Simulation summary

HSE gives InLiTeS (Cc, #9) a theoretical band gap of 2.40 eV. HSE predicts that KNiUS4 (P21/m) has a theoretical band gap of 0.00 eV.